{"compound": "SnSi5C6", "space_group": "Cm, No. 8", "system": "Al(Sn), 1/4 substitution", "method": "PBE+D3(BJ)", "remark": "doubtful: it includes the strain energy of another functional's geometry", "substitutional energy [eV]": -0.81}
{"compound": "barium orthotitanate (Ba2TiO4)", "space_group": "I4/mmm, No. 139", "system": "(001)-oriented surface, slab thickness = 13.5 Å", "method": "PBE", "theoretical E_gap [eV]": 1.85}
{"compound": "fluorite calcium fluoride", "system": "Va(Ca)^×, 24-atom supercell", "method": "optB88-vdW", "total magnetic moment per cell [μ_B]": 2, "highest spin moment of any atom [μ_B]": 0.192}
{"compound": "dihafnium sulfide (Hf2S)", "space_group": "P63/mmc, No. 194", "system": "Va(S)^×, in the sulfur-rich limit, using a cell of 24 atoms", "method": "PBE", "E_f [eV]": 4.08}
{"compound": "silver indium sulfide (AgInS2)", "space_group": "Fdd2, No. 43", "system": "Va(Ag)^×, biaxially strained by -1% in the (110) plane, supercell of 32 atoms, pure-element chemical potentials", "method": "PBEsol", "E_f [eV]": 1.00}
{"compound": "HfZrSeS3O2", "system": "2D sheet, at an in-plane biaxial strain of -2%", "method": "RPBE", "remark": "doubtful", "ionisation energy [eV]": 4.97}
{"compound": "(11-20)-oriented In2Al5 surface", "space_group": "R-3m, No. 166", "system": "slab thickness = 6.2 Å", "method": "PBE", "remark": "doubtful", "electronic density of states near the Fermi level (within about 0.2 eV) [states/eV per atom]": 0.393}
{"compound": "Rh3Al", "space_group": "P63/mmc, No. 194", "system": "Ga(Al), 1/6 substitution", "method": "rSCAN", "electronic density of states near the Fermi level (within about 0.4 eV) [states/eV per atom]": 0.844}
{"compound": "ordered In0.6Al0.4As", "space_group": "Imm2, No. 44", "method": "PET-OMAD-S (machine-learned potential)", "average volume per atom [A^3/atom]": 25.9}
{"compound": "(11-20)-oriented In2NP surface", "space_group": "P3m1, No. 156", "system": "slab thickness = 5.7 Å", "method": "PBEsol", "E_surf [J/m^2]": 0.65}
{"compound": "boron phosphide (BP)", "space_group": "P63/mmc, No. 194", "system": "2D sheet, 5 ML", "method": "HSEsol", "conduction band minimum below the vacuum level [eV]": 5.18}
{"compound": "Cs3RbSe6", "space_group": "Cm", "method": "MACE-MPA-0 (machine-learned potential)", "remark": "doubtful: it relaxed to a cell whose proportions differ from the given one's by over 8%", "average volume per atom [A^3/atom]": 40.4}
{"compound": "WTiGe2", "space_group": "Pmm2", "system": "Ga substituting for Ge (next to 6 Ge, 2 Ti and 4 W), 25% Ga", "method": "optB88-vdW", "electronic density of states near the Fermi level (within about 0.4 eV) [states/eV per atom]": 0.515}
{"compound": "bismuth bromide (BiBr3)", "space_group": "P-31m, No. 162", "system": "2D sheet, 1-layer slab", "method": "PBE+D3", "direction-averaged hole mass mh (harmonic mean) [m_e]": 2.121}
{"compound": "(110)-oriented Co2PtNiAl4 surface", "space_group": "P4/mmm, No. 123", "system": "slab thickness = 8.0 Å", "method": "PBEsol", "electronic density of states near the Fermi level (within about 0.2 eV) [states/eV per atom]": 0.667}
{"compound": "aluminum arsenide (AlAs)", "system": "(110)-oriented surface, slab thickness = 12.2 Å", "method": "PBE", "theoretical lowest direct band-gap energy E_dir [eV]": 1.618, "experimental value": "bulk AlAs (F-43m): smallest direct gap = 3.02 eV"}
{"compound": "(11-20)-oriented Ge3Si2C3 surface", "space_group": "P3m1, No. 156", "system": "slab thickness = 8.2 Å", "method": "PW91", "workfunction [eV]": 4.58}
{"compound": "nickel (Ni)", "method": "PBE", "magnetization M [Bohr magnetons per atom]": 0.62, "experimental value": "saturation moment per atom = 0.61 μB (fcc, 0 K)"}
{"compound": "Li4Co3OF8", "space_group": "Cm, No. 8", "method": "PBEsol", "a-axis lattice constant [Å]": 9.581, "lattice parameter b [Å]": 2.815, "c lattice constant [Å]": 11.25}
{"compound": "CrGaS2Br2", "space_group": "Pmm2, No. 25", "method": "HSE06", "theoretical E_gap [eV]": 1.55}
{"compound": "(001)-oriented TaNb2C3 surface", "space_group": "I4/mmm, No. 139", "system": "slab thickness = 6.7 Å", "method": "PBE", "E_surf [J/m^2]": 1.49}
{"compound": "Fe2CoNiB2", "space_group": "Fmm2, No. 42", "method": "PBEsol", "average volume per atom [A^3/atom]": 8.5}
{"compound": "VMoCo2Si2", "space_group": "P-4m2, No. 115", "method": "PBE", "E_mix (ref. VCoSi and MoCoSi, both F-43m) [meV per atom]": -4.896}
{"compound": "GaAl2Sb2As", "space_group": "P3m1", "system": "neutral As-on-Al antisite (next to 1 As and 3 Sb), 24-atom cell", "method": "PBE", "avg. 1NN radial relaxation around the defect (+ outward, − inward) [Å]": 0.123, "maximum change in position of a host atom [Å]": 0.166}